DFT results

Compound, Method, Remark, ΔE_seg (this site minus the equivalent site at 4.3 Å depth) [eV]
single Zr-for-Co substitution 3.0 Å under the mixed Co–Si termination of CoSi(100), rev-vdW-DF2, this method missed its lab check on pure metals, -1.23